Formula  Space group  Case  Functional  Remark  Result
NaLaZrO4  P4/nmm  -  PBEsol  doubtful  orientationally averaged effective hole mass (harmonic average) 5.172 m0
HfZrCSe  P-6m2  at the lattice parameters of HfZrCS  r2SCAN  -  mean nearest-neighbour distance 2.385 Å; mean bond length between the Se site and its 6 nearest neighbours 2.706 Å
HfTaAl4 intermetallic  F-43m  -  HSE06  -  mean density of states in a window of roughly ±0.2 eV centred on EF 0.384 states/eV per atom; Voigt–Reuss–Hill shear modulus 96.97 GPa; modulus of elasticity (Hill average) 236.5 GPa; stiffness matrix element C11 288.0 GPa; stiffness matrix element C12 66.72 GPa; stiffness matrix element C44 88.79 GPa
niobium nickel germanide (NbNiGe)  F-43m  -  TPSS  -  average volume per atom 15.4 Å3/atom
MnSe2  P63/mmc  -  optB88-vdW  not the ground state; doubtful  mean density of states in a window of roughly ±0.2 eV centred on EF 0.875 states/eV per atom
CsAgBr2  R-3m  -  r2SCAN  -  E_form -1.26 eV/atom
Sm2O2S  P-3m1  -  MACE-MPA-0 (machine-learned potential)  without LO-TO splitting  highest optical phonon frequency at Γ 419 cm^-1
CsSrH2F  P4/mmm  on the lattice of CsCaH2F  PBEsol  -  lowest ω_opt(Γ) (< 0 if imaginary) -72.63 cm^-1; ⟨ε∞⟩ 3.351; long-wavelength index of refraction (isotropic average) 1.831; extraordinary minus ordinary refractive index 0.004